DFT results

- Cu2TiCl6 (space group R-3): HSE volume 26.4 Å³/atom
- U2CN (space group R-3m): r²SCAN theoretical band gap 0.00 eV
- Fe4 P2 Sc1 (space group P4_2/mnm, tetragonal): r²SCAN volume 13.1 Å³/atom
- Au1 Br4 Tl1 (space group C2/m, monoclinic): HSE theoretical least direct gap 1.42 eV
- Al2 Eu1 O6 Y1 (space group Pmc2_1, orthorhombic): GGA-PBE energy of formation -3.12 eV/atom
- Bi1 Li1 O3 (space group R3c, rhombohedral): r²SCAN density 7.58 g/cm³, energy above competing phases 9 meV/atom, cohesive energy 3.81 eV/atom
- Ca2 Fe2 Na1 O5 (space group C2, monoclinic): r2SCAN+U energy of formation -2.28 eV/atom
- F6 Tl3 Y1 (space group P2_1/c, monoclinic): r²SCAN density 6.64 g/cm³, energy above competing phases 48 meV/atom, cohesive energy 4.45 eV/atom
- Cl6 Cs1 Mo1 V1 (space group P3m1, trigonal): r2SCAN+U volume 31.7 Å³/atom
- Mn1 Ru2 Zr1 (space group Fm-3m, cubic): r²SCAN largest atomic moment 3.79 μB, magnetisation 0.00 T, size of the spin polarisation at Fermi level 0.0 %, lead of parallel spins over the best other order -41 meV per magnetic atom
- Cl2 Hg1 O4 Si2 (space group P-1, triclinic): r2SCAN+rVV10 volume 18.5 Å³/atom
- K4Na2Ir2O7 (space group C2/m): r²SCAN energy of formation -1.36 eV/atom
- BaPtH6 (space group R-3m): HSE theoretical band gap 3.88 eV
- Ba1 Cl1 In1 Se2 (space group Pmc2_1, orthorhombic): r2SCAN+rVV10 volume 29.9 Å³/atom
- Cl6 Fe3 O1 (space group P-1, triclinic): r2SCAN+U+rVV10 largest atomic moment 3.59 μB, magnetisation 0.00 T, lead of parallel spins over the best other order -126.3 meV per magnetic atom
- Be4 Co3 Ni2 P1 (space group Cmmm, orthorhombic): r²SCAN density 6.77 g/cm³, energy above competing phases 45 meV/atom, cohesive energy 4.58 eV/atom, states at Fermi level 0.31 per eV per atom